HSEsol run on AgBa2IO6 (R-3) finished: heat of formation = -1.6 eV atom⁻¹
DFT-PBEsol run on Ba2Nb3O10Rb (P1) finished: heat of formation = -2.8 eV atom⁻¹